Formula	System	Theory	Remark	Result
substitutional hydrogen on an oxygen site, H_O, in amorphous aluminum tin zinc oxide (Al:Sn:Zn = 1:2:4)	mean over sites	HISS	a learned potential made the glass; not checked against measurements	lowest Eb, metal-bound H → OH, single hop, charge +1 1.46 eV; smallest activation energy for an elementary H jump between metal cations, charge state +1 1.60 eV
interstitial Cl in amorphous In-Ga oxide (In:Ga = 1:5)	mean over sites	DFT-r2SCAN	a learned potential made the glass; not checked against measurements; a lower hop is often missed; one hop doesn't show how mobile it is	lowest single-hop migration barrier of Cl, charge -1 1.23 eV
an O vacancy in amorphous In-Sc oxide (In:Sc = 5:1)	mean over sites	HSE06 (relaxed in HSE06)	a learned potential made the glass; not checked against measurements	lowest single-hop barrier, charge +2, vacancy moving 0.62 eV
O vacancy holding one H in amorphous In-Hf oxide (In:Hf = 5:1)	mean over sites	HISS	a learned potential made the glass; not checked against measurements; in r2SCAN it would probably ionise first at some sites	lowest Eb, metal-bound H → OH, single hop, charge +1 1.43 eV; smallest activation energy for an elementary H jump between metal cations, charge state +1 1.27 eV